First-principles data

compound & space group & system & measured & method & surface energy γ [J m⁻²] \\
\hline
Fe2O3 & R-3c & (0001) surface, 6.6 Å film & Fe2O3 (haematite, R-3c): mean surface energy = 1.357 J/m² (surface free energy in vacuo) & DFT-PBEsol & 1.45 \\
orthorhombic zirconium diarsenide (ZrAs2) & #62 & (010) slab, t_film = 5.5 Å & - & DFT (LDA) & 1.56 \\
monoclinic InScO3 & #12 & (001) slab, t_film = 6.6 Å & - & PET-OMAD-S (machine-learned potential) & 0.76 \\
orthorhombic SrSnS3 & #62 & (010) slab, t_film = 7.7 Å & - & MACE-MPA-0 (machine-learned potential) & 0.39 \\
quartz (silicon(IV) oxide) & #154 & (0001) slab, t_film = 7.3 Å & SiO2 (quartz, P3121): mean surface energy = 0.78 J/m² (powder) & MACE-MPA-0 (machine-learned potential) & 2.20 \\
ZrN & P63/mmc & (10-10) surface, 5.5 Å film & - & MACE-MPA-0 (machine-learned potential) & 1.99 \\
theta-tantalum(III) nitride & #187 & (11-20) slab, t_film = 8.8 Å & - & PET-OMat-S (machine-learned potential) & 2.58 \\
orthorhombic InGaS2Te & #44 & (010) slab, t_film = 7.5 Å & - & DFT-r2SCAN & 0.41 \\
monoclinic iridium ditelluride (IrTe2) & #12 & (100) slab, t_film = 10.0 Å & - & PET-MAD-S 1.6 (machine-learned potential) & 0.54 \\
orthorhombic ZrPtSi2 & #31 & (100) slab, t_film = 4.1 Å & - & DFT-PBEsol & 1.48 \\
alpha-GeTe & R3m & (11-20) surface, 8.3 Å film & - & DFT-PBEsol & 0.32 \\
wurtzite mercury(II) telluride & #186 & (10-10) slab, t_film = 12.0 Å & - & PBEsol+D3 & 0.35 \\